Computed values

When Co7Ir [I4/mmm] is calculated with DFT-PBEsol, the electronic DOS in a window of about ±0.2 eV centered on the Fermi energy is 1.232 states/eV per atom, the electron spin polarization in an energy window around EF is -71.01 % and the largest on-site spin moment is 1.789 μ_B.
When Hf2MnCo3 [R-3m] (-0.5% biaxial strain in the (0001) plane) is calculated with DFT-HSE06, the calculated VBM–CBM gap is 0.00 eV.
When CBrN [Pmmn] (on the lattice of CClN) is calculated with HISS, the calculated VBM–CBM gap is 6.56 eV.
When InTi4NiSe8 [F-43m] (on the lattice of InCr4NiSe8) is calculated with vdW-DF2, the electronic DOS in a window of about ±0.4 eV centered on the Fermi energy is 0.712 states/eV per atom, the electron spin polarization in an energy window around EF is 54.79 % and the largest on-site spin moment is 0.638 μ_B.